Computed values

mTASK predicts that a neutral vacancy on the Y sublattice in AuYLaSi3 (space group Fmmm) (24 atoms per supercell) has a DOS near E_F (about ±0.4 eV) of 0.311 states/eV per atom.

optB86b-vdW gives magnesium tetraboride(001) (space group Pnma) (t_film = 3.7 Å) (remark: doubtful: it includes the strain energy of another functional's geometry) a surface formation energy of 2.40 J m-2.